{"compound": "Bi2GeTe4", "space_group": "R-3m", "method": "r²SCAN with spin-orbit coupling", "E_g (r2SCAN+SOC) [eV]": 0.04, "topological bandgap E_g from r2SCAN [eV]": 0.00}
{"compound": "Tl2PdBr3F", "space_group": "Amm2", "method": "r²SCAN with spin-orbit coupling", "E_g (r2SCAN+SOC) [eV]": 0.78, "topological bandgap E_g from r2SCAN [eV]": 0.00}
{"compound": "bismuth arsenide (BiAs)", "space_group": "R3m", "method": "r²SCAN with spin-orbit coupling", "E_g (r2SCAN+SOC) [eV]": 0.00, "topological bandgap E_g from r2SCAN [eV]": 0.00}
{"compound": "Ir2Te2BrCl", "space_group": "Pmm2", "method": "r²SCAN with spin-orbit coupling", "E_g (r2SCAN+SOC) [eV]": 0.00}
{"compound": "LiBiSe2", "space_group": "I4_1/amd", "method": "r²SCAN with spin-orbit coupling", "E_g (r2SCAN+SOC) [eV]": 0.00}
{"compound": "Pb2SbCl", "space_group": "R-3m", "method": "r²SCAN with spin-orbit coupling", "E_g (r2SCAN+SOC) [eV]": 0.00, "topological bandgap E_g from r2SCAN [eV]": 0.00}
{"compound": "Pb2PoSe", "space_group": "R-3m", "method": "r²SCAN with spin-orbit coupling", "E_g (r2SCAN+SOC) [eV]": 0.00}
{"compound": "SrMgSn", "space_group": "Pnma", "method": "r²SCAN with spin-orbit coupling", "E_g (r2SCAN+SOC) [eV]": 0.00}